Compound & Symmetry & Case & Method & Remark & Result \\
\hline
monoclinic Ga$_{2}$O$_{3}$ & - & Sr$_\text{Ga}$, at the Ga site with 6 O neighbors (average distance 2.00 Å), spin moment 1 μB in the 0 charge state and 0 μB in the -1 charge state & HSE06 hybrid DFT & the same atoms are lower as another defect & mass-weighted displacement ΔQ between the charge states (0/-1) 2.72 amu^½ Å; largest displacement of an atom between the charge states (0/-1) 0.21 Å \\
reaction Al(EtCp)(CH3)2* → Al(EtCp)(CH3)* + CH3* on Al/Ru-terminated RuAl(110) & - & - & harmonic transition-state theory on r2SCAN+rVV10//rev-vdW-DF2 & the same calculation in rev-vdW-DF2 missed its lab check on barriers; an adsorbate's ring lies on the surface, and has nearly left its metal; the slab's lower magnetic state isn't used & log10 of the forward rate constant in s⁻¹ (200 °C) 12.3; log10 of the forward rate constant in s⁻¹ (300 °C) 12.4; log10 of the forward rate constant in s⁻¹ (400 °C) 12.5; log10 of the backward rate constant in s⁻¹ (300 °C, per site at unit coverages) 10.5 \\
interstitial O near the interface of amorphous Al2O3 on amorphous InGa3Zn2O8 & - & 1.9 Å into the amorphous InGa3Zn2O8 from interface 1, bonded to 2 Ga + 1 Zn at charge +1, bonded to 1 Ga + 1 In + 1 Zn at charge -2, Fermi level at the VBM of amorphous InGa3Zn2O8, against O2 molecules & HSE06 hybrid DFT & one site in one model; includes a wider rearrangement of the stack; the defect moves or rebonds away from this site; not converged with the cell's size; not checked against measurements & formation energy (charge -2) 4.54 eV \\
amorphous Ga-Zn oxide (Ga:Zn = 1:5) & - & O atom (bonded to 1 Ga and 2 Zn; 3.54 Å from the defect) at interstitial H (charge -1; as a hydroxyl; nearest metals Zn at 2.5 Å, Zn at 2.5 Å, Zn at 2.6 Å, Zn at 2.6 Å and Zn at 2.9 Å) & r2SCAN meta-GGA & not checked against measurements; a learned potential made the glass; it may ionize in a larger cell; metals trap two of the electrons, and in HSE06 such forms are almost never as stable as charge +1; includes a lasting rearrangement of the glass; without the cell's charged background, about 0.2 eV higher per unit of positive charge; with the core hole its sign may differ & initial-state O 1s binding-energy shift (relative to its element's mean in the defect-free film) -0.20 eV; initial-state O 1s binding-energy shift (relative to the same atom without the defect) -0.17 eV \\
α-cristobalite SiO2(101) with 4.9 single silanols per nm² & - & etch step (*O)3Si(OH) + HF(g) + NH3(g) → (*O)3SiF + H2O(g) + NH3(g) (HF replacing OH, with NH3 as the proton's relay), 1.63 nm² cell & rev-vdW-DF2//r2SCAN+rVV10 & not checked against measurements; a proton is already shared or passed in the adsorbed state; other bonds change too & co-adsorption energy of both molecules before reaction (negative if bound) -1.81 eV \\
HCOOH* dissociating to HCO* + OH* on Ru(10$\bar{1}$5) carrying 1.8 preadsorbed ethylbenzene per square nanometre & - & 1.69 nm² cell, PhEt: ethylbenzene & rev-vdW-DF2 & this method missed its lab check on clean surfaces' barriers & reverse activation barrier from the separately adsorbed products 1.03 eV \\
product complex of the gas-phase ligand metathesis WCl$_{6}$ + Al(N(CH$_{3}$)$_{2}$)3 → W(N(CH$_{3}$)$_{2}$)Cl$_{5}$ + Al(N(CH$_{3}$)$_{2}$)2Cl & - & multiplicity: singlet & r2SCAN-D4//ωB97X-D3(BJ) & not checked against measurements & enthalpy at 298 K relative to the separated reactants -168.7 kJ/mol \\
β-Si$_{3}$N$_{4}$ & P6$_{3}$/m & Ag$_\text{Si}$, charge -1, spin 1, about Cs symmetry, nucleus: N with 3 Si at 1.72 to 1.74 Å, 4.62 Å from the atom with the most spin & DD-PBE0 on HSE06 geometries & - & isotropic ¹⁴N hyperfine coupling a 3.83 MHz; axial ¹⁴N hyperfine coupling b (A∥ = a + 2b) 1.34 MHz; quadrupole coupling eQVzz/h of ¹⁴N -2.10 MHz; net spin on the atom (in its Voronoi cell) 0.047 electrons \\
amorphous In-Ga-Zn oxide (In:Ga:Zn = 1:2:1) & - & O atom (neighbours Ga at 1.81 Å (which has 4 O), Zn at 1.98 Å (4 O), In at 2.06 Å (5 O)), defect-free, quenched sample 5, 1 eV broadening, energy scale calibrated to ZnO's measured peak & r2SCAN with a full core hole & such values missed their lab check; a learned potential made the glass & onset of the O K-edge absorption (where the cross-section reaches 0.25 Mb) 531.64 eV; centroid of the O K-edge absorption (over 528 to 548 eV) 538.61 eV; peak energy of the O K-edge absorption (1st of 3 peaks) 535.2 eV; peak energy of the O K-edge absorption (2nd of 3 peaks) 537.5 eV; peak energy of the O K-edge absorption (3rd of 3 peaks) 545.8 eV \\
the gas-phase dissociative ionization e⁻ + Co(CF3)(CO)3 → Co(CO)3⁺ + CF3 + 2 e⁻ & - & - & PBE0-D3(BJ)//ωB97X-D3(BJ) & not checked against measurements; a ground state's spin is unsure & thermochemical threshold energy at 0 K 9.01 eV \\
Pd at the coincidence interface of Mo(001) with TiN(001) & - & substituting for Mo 1.2 Å from the interface plane, one solute atom per 0.79 nm², matched at 8:9 surface cells, rotated by 45°, TiN strained by -0.7% and -0.7% & r2SCAN meta-GGA & not checked against measurements; an idealized interface, with no sites tried inside the TiN & segregation energy from a substitutional site in bulk Mo (negative if bound) -1.03 eV \\
CdTe & - & F$_\text{Te}$, charge -1, C2v symmetry, atom: the defect's F, with 2 Cd as neighbours & r2SCAN meta-GGA & - & single-atom (Einstein) wavenumber (stiffest axis, with all other atoms held) 334 cm-1; single-atom (Einstein) wavenumber (middle axis, with all other atoms held) 132 cm-1; single-atom (Einstein) wavenumber (softest axis, with all other atoms held) 83 cm-1 \\
amorphous indium gallium zinc oxide with an atomic ratio of In:Ga:Zn = 1:4:1 & - & O atom (bonded to 2 Ga and 1 Zn at 1.82 to 2.22 Å), melt-quench model no. 5, without defects & HSE06 on r2SCAN geometries & such values missed their lab check; a learned potential made the glass; the sign means little, as η is near 1 & quadrupole coupling C_Q of ¹⁷O 5.92 MHz \\
Si–H bond cleavage in SiH(OH)$_{2}$-H by HF in aqueous solution & - & associative pathway, 3 additional explicit waters, etchant concentration 1 mol/L & DLPNO-CCSD(T)/CBS//B3LYP-D4 plus ωB97M-V/SMD solvation & this method missed its lab check & Gibbs energy barrier at 25 °C (largest rise from the reactants or any minimum reached first) 72.8 kJ/mol; log10 of the Eyring rate per bond in s⁻¹ (25 °C, 1 mol/L of etchant) 0.0 \\
Si on the Mo site at the (114)[1$\bar{1}$0] symmetric tilt grain boundary in C11b MoSi$_{2}$ & - & substituting for Mo on the boundary plane, one antisite atom per 0.81 nm² & r2SCAN meta-GGA & not checked against measurements & segregation energy from a substitutional site in bulk MoSi2 (negative if bound) -2.29 eV \\
BPSG with an atomic ratio B:P:Si = 3:2:14 (modeled as Si$_{28}$B$_{6}$P$_{4}$O$_{75}$) & - & reaction B-O + CH3OH → B-OCH3 + H-O of one molecule with one B-O bond, single representative site, bond length 1.35 Å, bond angle 149° at the leaving O, nearest neighbors 3 O for the attacked B and 1 B and 1 Si for the leaving O & r2SCAN on r2SCAN+rVV10 geometries & the same calculation in r2SCAN+rVV10 missed its lab check on reaction energies; the glass is a bond-switching model; the attacked bond doesn't fully break; the energy may include a settling of the glass & reaction energy (from the free gas and the empty glass, negative if favourable) 0.37 eV \\